DFT results

Q: What does r²SCAN give for the (100) facet of Ni<sub>2</sub>GaO<sub>4</sub> (Fd-3m, No. 227) (terminated by half a plane of Ga, with Ni<sub>2</sub>O<sub>4</sub> beneath)?
A: The tensile surface stress averaged over directions is 0.4 N/m.